Within r2SCAN+rVV10, the ligand transfer O* + SO2Cl2 → O-SO2Cl* + Cl*, which hands Cl to a top Si atom (originally bonded to 4 O) on a-SiO2 with 1.4 free OH/nm² (surface unit cell of 1.45 nm²) (remark: not checked against measurements; one patch of a glass that a learned potential made; the site is in a strained three-membered ring; the surface is metastable, as it has a lower form) is found to have an Ea from the adsorbed state of 2.15 eV, an ETS relative to the separated reactants of 1.52 eV, a reverse reaction barrier of 3.07 eV and an overall barrier (largest rise from any state to a later one) of 2.15 eV.